Calculated properties

Ge(111), with one H on each top Ge atom, etch step (*Ge)GeCl3 + HCl(g) → *GeH + GeCl4(g) (HCl breaking the last Ge-Ge back bond), 1.25 nm² cell / RPBE//r2SCAN+rVV10 (remark: r2SCAN+rVV10 missed its lab check on barriers) / activation barrier (from the adsorbed state): 2.30 eV / transition-state energy (relative to the separated reactants): 2.34 eV / reverse barrier (from the adsorbed products): 2.28 eV / overall barrier (largest rise from any state to a later one, desorption included): 2.34 eV